Calculated properties

amorphous Al2O3 with 7.2 OH per nm², C atom (bonded to 3 H and C; one of 9 alike) of intact adsorbed Ta(NtBu)(NEt2)3, coverage 0.45 per nm²
functional: r2SCAN+rVV10
remark: one small patch, and a learned potential made the glass; the surface is metastable, as it has a lower form; at best metastable, as a reacted form is lower
bonded C–H distance: 1.09 angstrom
length of the C–C bond: 1.53 angstrom
height above the topmost non-hydrogen atom of the adsorbate-free surface: 5.4 angstrom

hydroxylated β-Ga2O3(010), with 5.8 terminal OH and 5.8 bridging OH per nm², C atom (in C11H25HfN3; bonded to 3 H and N; C-N 1.47 Å) of reacted HfCp(NMe2)3 (turned into C11H25HfN3 (with H2 from the slab, on O)), coverage 0.73 per nm²
functional: r2SCAN+rVV10
remark: other products may be lower
bonded C–H distance: 1.09 angstrom
height above the topmost non-hydrogen atom of the adsorbate-free surface: 3.5 angstrom